Calculated properties

* atomic S/TiN(100), clean surface, adsorbate loading of 0.86 per nm²: RPBE (remark: a bond of the surface opens) shortest bond from adsorbate S to surface Ti 2.15 angstrom